DFT results

| Compound | Space group | Case | Method | Remark | Result | experimental value |
|---|---|---|---|---|---|---|
| (010)-oriented AlB<sub>2</sub>GaN<sub>4</sub> surface | Cm | t<sub>film</sub> = 7.1 Å | DFT (PBE) | - | ionization potential 5.24 eV | - |
| (001)-oriented B1 PbSe surface | - | t<sub>film</sub> = 12.4 Å | DFT (r2SCAN) | - | ionization potential 4.61 eV | - |
| AlB3N2As2 | Imm2 | - | DFT (PBE) | - | density of states within about 0.4 eV of the Fermi level 0.049 states/eV per atom | - |
| As<sub>2</sub>Ga<sub>5</sub>InSb<sub>4</sub> | P1 | neutral Sb interstitial, pure-element reservoirs, 24-atom supercell | DFT (PBE) | doubtful | defect formation energy 2.46 eV | - |
| (110)-oriented NTa<sub>2</sub> surface | I4<sub>1</sub>/amd | t<sub>film</sub> = 4.6 Å | DFT (LDA) | - | density of states within about 0.2 eV of the Fermi level 0.853 states/eV per atom | - |
| Sn3S2Te2Se2 | - | sheet | WC | doubtful: it includes the strain energy of another functional's geometry | energy of mixing from Sn3S2Se4 and Sn3S2Te4 as such sheets -7.320 meV/atom | - |
| O<sub>6</sub>SiSnZn<sub>2</sub> | R3 | - | SevenNet-l3i5 (machine-learned potential) | - | energy of formation -1.75 eV per atom | - |
| MgZnSi2N4 | Pc | - | DFT (PBEsol) | - | calculated widest gap near the Fermi level 3.486 eV; calculated gap between filled and empty levels 3.486 eV | - |
| (11-20)-oriented AgCo surface | P-6m2 | t<sub>film</sub> = 6.8 Å | DFT (PBE) | - | net moment 0.84 μB per atom | - |
| rock-salt SrS | Fm-3m | (110) surface, 12.9 Å film | DFT (PBE) | - | calculated smallest direct gap 2.205 eV | bulk SrS (NaCl type, Fm-3m): smallest direct gap = 4.83 eV (single crystal, 2 K, direct gap at X point) |
| GaIn<sub>2</sub>Te<sub>3</sub> | P-3m1 | neutral In vacancy, pure-element reservoirs, 24-atom supercell | DFT (PBEsol) | - | defect formation energy 0.40 eV | - |
| CoNiAl2 | Pmma | neutral Co-on-Ni antisite, 32-atom cell, from the pure elements | DFT (PBEsol) | - | defect formation energy 0.17 eV | - |
| spinel Al<sub>2</sub>CdO<sub>4</sub> | - | neutral Al vacancy, pure-element reservoirs, 28-atom supercell | SevenNet-0+D3(BJ) (machine-learned potential) | - | defect formation energy 10.92 eV | - |
| AgAsBa | P6<sub>3</sub>/mmc | S incorporated on the As sublattice, substituted fraction x = 1/8 | mBJ | - | calculated widest gap near the Fermi level 0.523 eV; calculated gap between filled and empty levels 0.000 eV | - |
| (11-20)-oriented AlSb<sub>2</sub>Sc surface | R3m | t<sub>film</sub> = 6.7 Å | DFT (PBE) | doubtful: the cell's symmetry or starting geometry may have kept it from a lower structure | surface energy 0.57 J/m² | - |
| GeSiW | I4mm | - | revPBE | doubtful: it includes the strain energy of another functional's geometry | energy of formation -0.08 eV per atom | - |